Calculations on N<sub>2</sub>H<sub>4</sub>(ads) → NH<sub>2</sub>NH(ads) + H(ads) on chd-precovered (1.3 nm⁻²) Ru(0001) (1.59 nm² cell, chd: 1,3-cyclohexadiene) with optB88-vdW//rev-vdW-DF2 (remark: the same calculation in rev-vdW-DF2 missed its lab check on clean surfaces' barriers; the search may have missed a lower arrangement of the layer; the clean surface's cell may differ in width) yield a ΔE<sub>TS</sub> relative to the clean surface (gas-phase reference for both) of 0.25 eV.